formula & case & method & remark & ΔEB(C 1s) relative to gas-phase 3DMAS (C bound to 3 H and N) [eV] \\
\hline
amorphous SiO2 with a surface OH density of 4.1 nm⁻² & C atom (in C2H6NSi; bonded to 2 H, N and Si) of the adsorbed product of the step O-SiH(NMe2)2* → O-SiH(NMeCH2)* + HNMe2 (earlier: SiH(NMe2)3 binds at O-H and loses NMe2 as HNMe2), coverage = 0.69/nm2 & HSE06 ΔSCF on r2SCAN+rVV10 geometries & not checked against measurements; one small patch, and a learned potential made the glass; the surface is metastable, as it has a lower form; the product may have lower forms & -0.24 \\